Computed values

Y8PtP3Te4 (R-3m) was studied in r2SCAN+rVV10, where its nearest neighbours (Y–P) equals 2.82 Å, its nearest neighbours (Y–Pt) equals 2.82 Å and its nearest neighbours (Y–Te) equals 3.12 Å. Within r²SCAN, La3MgIr (P-1) is found to have a nearest neighbours (La–Ir) of 2.77 Å and a nearest neighbours (Mg–Mg) of 3.03 Å. Cu2PdF6 (C2/c) was studied in r2SCAN+U, where its nearest neighbours (Cu–F) equals 1.88 Å and its nearest neighbours (Pd–F) equals 1.97 Å. Ba3PbZr2O9 (P-3m1) was studied in r²SCAN, where its nearest neighbours (Zr–O) equals 2.09 Å, its nearest neighbours (Pb–O) equals 2.16 Å and its nearest neighbours (Ba–O) equals 2.98 Å. La2AuGaSe5 (Cmc21) was studied in r2SCAN+rVV10, where its nearest neighbours (Ga–Se) equals 2.41 Å, its nearest neighbours (Au–Se) equals 2.48 Å and its nearest neighbours (La–Se) equals 3.01 Å. Within r²SCAN, NiRh2Zn (I-4m2) is found to have a nearest neighbours (Ni–Rh) of 2.61 Å and a nearest neighbours (Rh–Zn) of 2.61 Å. Within r²SCAN, BaPdGaAl (R3m) is found to have a nearest neighbours (Pd–Al) of 2.55 Å, a nearest neighbours (Pd–Ga) of 2.59 Å and a nearest neighbours (Ba–Ga) of 3.52 Å. Within r²SCAN, Li3FeH7 (Cm) is found to have a nearest neighbours (Fe–H) of 1.50 Å and a nearest neighbours (Li–H) of 1.82 Å. Within r²SCAN, CaZn2IrO6 (C2/c) is found to have a nearest neighbours (Ir–O) of 1.90 Å, a nearest neighbours (Zn–O) of 1.93 Å and a nearest neighbours (Ca–O) of 2.27 Å. Ni2IrGa3 (P4/mmm) was studied in r²SCAN, where its nearest neighbours (Ni–Ga) equals 2.49 Å and its nearest neighbours (Ir–Ga) equals 2.62 Å. Within r²SCAN, SrTcO4F (C2/m) is found to have a nearest neighbours (Tc–O) of 1.70 Å and a nearest neighbours (Sr–F) of 2.32 Å. PtSbSe (P3m1) was studied in r²SCAN, where its nearest neighbours (Pt–Se) equals 2.62 Å and its nearest neighbours (Pt–Sb) equals 2.63 Å.